With r2SCAN+rVV10, we obtain for the reaction Si-Si + HF → Si-F + H-Si of one molecule with one Si-Si bond in amorphous SiOₓ with x = 1.5 (modelled as Si44O66) (at one 2.34 Å bond picked as typical, with the attacked Si bonded to 2 O and 2 Si, and the leaving Si to 4 Si at angles of 96°, 97° and 104° to the bond, with the molecule beside it, before it reacts) (remark: the glass is a bond-switching model) a Si···Si separation between the attacked centre and the departing atom of 2.34 Å, a distance from the molecule-derived F to the attacked Si site of 2.93 Å, a distance between the F of the molecule and the transferred H of 1.00 Å and an interatomic distance between the departing Si and the migrating H of 3.06 Å.